Crystal & Space group & Functional & Shear modulus G [GPa] & E [GPa] & Negative ratio of transverse to axial strain & Theoretical density [g/cm3] & Bulk modulus [GPa] & Universal anisotropy \\
\hline
LiErW$_{2}$O$_{8}$ & P2/c, #13 & r2SCAN meta-GGA & 39.9 & 105 & 0.32 & 7.75 & 88.5 & 2.3 \\